Ac2CaTe4 (I-42d) was studied in DFT-r2SCAN, where its clamped-ion permittivity ε∞ computed with the r2SCAN functional equals 8.41.